First-principles data

Formula & Functional & Remark & Result \\
\hline
single In adatom on the W(211) surface & transition-state theory on RPBE with PBEsol's prefactor & the same calculation in r2SCAN+rVV10 missed its lab check on barriers & Γ$_{hop}$ per path in the easiest direction at 25 °C 8.3e+08 s⁻¹; Γ$_{hop}$ per path in the easiest direction at 100 °C 3.8e+09 s⁻¹; Γ$_{hop}$ per path in the easiest direction at 250 °C 2.2e+10 s⁻¹; Γ$_{hop}$ per path in the easiest direction at 400 °C 5.8e+10 s⁻¹ \\
single Ag adatom on the Ir(100) surface & transition-state theory on RPBE with r²SCAN+rVV10's prefactor & the same calculation in r2SCAN+rVV10 missed its lab check on barriers & Γ$_{hop}$ per path in the easiest direction at 25 °C 990000 s⁻¹; Γ$_{hop}$ per path in the easiest direction at 100 °C 1.9e+07 s⁻¹; Γ$_{hop}$ per path in the easiest direction at 250 °C 5.4e+08 s⁻¹; Γ$_{hop}$ per path in the easiest direction at 400 °C 3.5e+09 s⁻¹ \\
single Co adatom on Ru(0001) with Ag in a quarter of its top layer & transition-state theory on r²SCAN+rVV10 with PBEsol's prefactor & not checked against measurements; the slab's magnetism may be an artefact; the added element's arrangement is assumed & Γ$_{hop}$ per path in the easiest direction at 25 °C 1.0 s⁻¹; Γ$_{hop}$ per path in the easiest direction at 100 °C 350 s⁻¹; Γ$_{hop}$ per path in the easiest direction at 250 °C 280000 s⁻¹; Γ$_{hop}$ per path in the easiest direction at 400 °C 1.1e+07 s⁻¹ \\
a single Pb adatom on Fe(100) & transition-state theory on RPBE & the same calculation in r2SCAN+rVV10 missed its lab check on barriers & Γ$_{hop}$ per path in the easiest direction at 25 °C 960000 s⁻¹; Γ$_{hop}$ per path in the easiest direction at 100 °C 1.9e+07 s⁻¹; Γ$_{hop}$ per path in the easiest direction at 250 °C 5.6e+08 s⁻¹; Γ$_{hop}$ per path in the easiest direction at 400 °C 3.7e+09 s⁻¹ \\
individual fluorine adatom on the surface of monolayer 1T-ZrS$_2$ & transition-state theory on rev-vdW-DF2 with r²SCAN+rVV10's prefactor & the same calculation in r2SCAN+rVV10 missed its lab check on barriers & Γ$_{hop}$ per path in the easiest direction at 25 °C 8.8 s⁻¹; Γ$_{hop}$ per path in the easiest direction at 100 °C 2000 s⁻¹; Γ$_{hop}$ per path in the easiest direction at 250 °C 940000 s⁻¹; Γ$_{hop}$ per path in the easiest direction at 400 °C 2.9e+07 s⁻¹ \\
isolated Co(ads) on biaxially strained Ti(0001) (ε = −3%, compressive) & transition-state theory on r²SCAN+rVV10 with PBEsol's prefactor & not checked against measurements; probably depends on the cell's size; functionals disagree on its spin; the clean slab's structure differs between functionals & Γ$_{hop}$ per path in the easiest direction at 25 °C 5.9e+10 s⁻¹; Γ$_{hop}$ per path in the easiest direction at 100 °C 1.3e+11 s⁻¹ \\
a single F adatom on bare rutile TiO2(110) & transition-state theory on HSE06//r²SCAN+rVV10 with r²SCAN+rVV10's prefactor & the same calculation in r2SCAN+rVV10 missed its lab check on barriers; it may desorb before it hops; the program warned about an electronic state; may depend on the cell and k-mesh; depends on the slab's thickness & Γ$_{hop}$ per path in the easiest direction at 25 °C 5.2e-13 s⁻¹; Γ$_{hop}$ per path in the easiest direction at 100 °C 5.3e-08 s⁻¹; Γ$_{hop}$ per path in the easiest direction at 250 °C 0.028 s⁻¹; Γ$_{hop}$ per path in the easiest direction at 400 °C 41 s⁻¹ \\
single Ta adatom on the Mo(211) surface & transition-state theory on PBEsol with r²SCAN+rVV10's prefactor & the same calculation in r2SCAN+rVV10 missed its lab check on barriers & Γ$_{hop}$ per path in the easiest direction at 25 °C 1500 s⁻¹; Γ$_{hop}$ per path in the easiest direction at 100 °C 100000 s⁻¹; Γ$_{hop}$ per path in the easiest direction at 250 °C 1.2e+07 s⁻¹; Γ$_{hop}$ per path in the easiest direction at 400 °C 1.8e+08 s⁻¹ \\
individual gallium adatom on the surface of monolayer 1T-HfS$_2$ & transition-state theory on HSE06//r²SCAN+rVV10 with r²SCAN+rVV10's prefactor & the same calculation in r2SCAN+rVV10 missed its lab check on barriers; the program warned about an electronic state; may depend on the cell and k-mesh; only a scale, as the barrier is under 3 kT & Γ$_{hop}$ per path in the easiest direction at 250 °C 1.3e+11 s⁻¹; Γ$_{hop}$ per path in the easiest direction at 400 °C 2.3e+11 s⁻¹ \\
single V atom adsorbed on Hf(0001) & transition-state theory on PBEsol & the same calculation in r2SCAN+rVV10 missed its lab check on barriers; only a scale, as the barrier is under 3 kT & Γ$_{hop}$ per path in the easiest direction at 25 °C 1e+12 s⁻¹; Γ$_{hop}$ per path in the easiest direction at 100 °C 1.1e+12 s⁻¹; Γ$_{hop}$ per path in the easiest direction at 250 °C 1.3e+12 s⁻¹; Γ$_{hop}$ per path in the easiest direction at 400 °C 1.4e+12 s⁻¹ \\
single Sn adatom on the Zn(0001) surface & transition-state theory on RPBE with r²SCAN+rVV10's prefactor & the same calculation in r2SCAN+rVV10 missed its lab check on barriers; only a scale, as the barrier is under 3 kT & Γ$_{hop}$ per path in the easiest direction at 25 °C 3.2e+11 s⁻¹; Γ$_{hop}$ per path in the easiest direction at 100 °C 4.5e+11 s⁻¹; Γ$_{hop}$ per path in the easiest direction at 250 °C 6.7e+11 s⁻¹; Γ$_{hop}$ per path in the easiest direction at 400 °C 8.3e+11 s⁻¹ \\
a single Co adatom on V(110) & transition-state theory on PBEsol & the same calculation in r2SCAN+rVV10 missed its lab check on barriers; functionals disagree on its spin & Γ$_{hop}$ per path in the easiest direction at 25 °C 2.1e+06 s⁻¹; Γ$_{hop}$ per path in the easiest direction at 100 °C 3.4e+07 s⁻¹; Γ$_{hop}$ per path in the easiest direction at 250 °C 8.2e+08 s⁻¹; Γ$_{hop}$ per path in the easiest direction at 400 °C 4.8e+09 s⁻¹ \\